{"compound": "alpha-quartz SiO2", "space_group": "P3221", "system": "C on O's site, charge -2, C1 symmetry, local vibrational mode: the only one, in a phonon gap", "method": "HSE06 at r2SCAN's lattice", "remark": "its lab check passed, but had no case like this", "ν_harm [cm-1]": 1024}
{"compound": "Si(001)-(2×1) surface covered with adsorbed chlorine", "system": "band of the Ge-Cl stretch of Cl bonded to Ge (one mode per cell) at the reacting site before the step H(g) + Cl* → HCl(g) (at a surface Ge atom next to Si), computational cell 2.4 nm² in area", "method": "PBEsol", "ν̃_harm [cm-1]": 392}
{"compound": "β-Si3N4(0001) with 6.0 NH2 and 6.0 NH per nm²", "system": "loss peak (mostly the bend of NH bonded to two Si) in the infrared difference spectrum (after less before, reacting groups only, field normal to the surface, 20 cm-1 line width) of the step N-H* + Hf(NEtMe)4 → N-Hf(NEtMe)3* + HNEtMe, 1.5 nm² cell", "method": "r2SCAN+rVV10", "remark": "such values missed their lab check in r2SCAN+rVV10; the product may have lower forms", "ν̃_harm [cm-1]": 1220}